DFT results

monoclinic ZnMo<sub>4</sub>O<sub>8</sub> (space group C2) / r2SCAN+U (remark: not an altermagnet) / current spin polarization along the optimal direction 0.00 % / max. AM spin splitting 0.00 eV / average altermagnetic spin splitting 0.000 eV
NiAs-type CoSb (space group P6<sub>3</sub>/mmc) / r2SCAN (remark: not an altermagnet) / current spin polarization along the optimal direction 0.00 % / max. AM spin splitting 0.00 eV / average altermagnetic spin splitting 0.000 eV
triclinic FeV<sub>2</sub>O<sub>5</sub> (space group P-1) / r2SCAN+U / current spin polarization along the optimal direction 0.00 % / max. AM spin splitting 0.00 eV / average altermagnetic spin splitting 0.000 eV / energy gain of the most stable altermagnetic configuration over the lowest non-altermagnetic one -9.8 meV per magnetic atom
tetragonal CaTmMn<sub>2</sub>C<sub>2</sub> (space group P-4m2) / r2SCAN / current spin polarization along the optimal direction 54 % / max. AM spin splitting 1.87 eV / average altermagnetic spin splitting 0.654 eV / energy gain of the most stable altermagnetic configuration over the lowest non-altermagnetic one 79.2 meV per magnetic atom
tetragonal NiIrO<sub>4</sub> (space group P-42<sub>1</sub>m) / r2SCAN+U (remark: not an altermagnet) / current spin polarization along the optimal direction 0.00 % / max. AM spin splitting 0.00 eV / average altermagnetic spin splitting 0.000 eV
orthorhombic ZrV<sub>10</sub>O<sub>16</sub> (space group C222) / r2SCAN+U (remark: not an altermagnet, but too close in energy to one to be ranked) / current spin polarization along the optimal direction 0.00 % / max. AM spin splitting 0.00 eV / average altermagnetic spin splitting 0.000 eV
Ba2CuO3 (space group Immm) / r2SCAN+U (remark: not an altermagnet) / current spin polarization along the optimal direction 0.00 % / max. AM spin splitting 0.00 eV / average altermagnetic spin splitting 0.000 eV
Y2MnNi2 (space group Cmce) / r2SCAN (remark: not an altermagnet) / current spin polarization along the optimal direction 0.00 % / max. AM spin splitting 0.00 eV / average altermagnetic spin splitting 0.000 eV
orthorhombic MnVO<sub>4</sub> (space group Imma) / r2SCAN+U / current spin polarization along the optimal direction 0.00 % / max. AM spin splitting 0.00 eV / average altermagnetic spin splitting 0.000 eV / energy gain of the most stable altermagnetic configuration over the lowest non-altermagnetic one -0.7 meV per magnetic atom
Mn2O3 (space group C2/c) / r2SCAN+U / current spin polarization along the optimal direction 0.00 % / max. AM spin splitting 0.00 eV / average altermagnetic spin splitting 0.000 eV / energy gain of the most stable altermagnetic configuration over the lowest non-altermagnetic one -45.5 meV per magnetic atom
orthorhombic Ir<sub>2</sub>FeGa (space group Cmcm) / r2SCAN / current spin polarization along the optimal direction 44 % / max. AM spin splitting 0.93 eV / average altermagnetic spin splitting 0.065 eV / energy gain of the most stable altermagnetic configuration over the lowest non-altermagnetic one 23.9 meV per magnetic atom
triclinic Ca<sub>3</sub>Fe<sub>4</sub>V<sub>6</sub>O<sub>24</sub> (space group P-1) / r2SCAN+U / current spin polarization along the optimal direction 0.00 % / max. AM spin splitting 0.00 eV / average altermagnetic spin splitting 0.000 eV